formula & case & theory & remark & In 1s binding energy shift without final-state effects, relative to the In average in the defect-free film [eV] & defect-induced initial-state shift in the In 1s binding energy of the same atom [eV] \\
\hline
low-density a-InGaZnO₄ (ρ = 5.53 g/cm³) & In atom (with a share of the trapped electrons; neighbours O at 2.18, 2.19, 2.20 and 2.22 Å; nearest metal In at 2.85 Å; 2.13 Å from the defect) at an O vacancy holding one H (charge -1; as H on metal; the missing O was bonded to 2 In and 1 Ga; nearest metals In at 1.9 Å, Ga at 1.9 Å, In at 2.1 Å, Zn at 3.9 Å and Zn at 3.9 Å) & DFT (r2SCAN) & not checked against measurements; a learned potential made the glass; metals trap two of the electrons, and in HSE06 such forms are almost never as stable as charge +1; without the cell's charged background, about 0.2 eV higher per unit of positive charge; with the core hole its sign may differ & 0.08 & 0.13 \\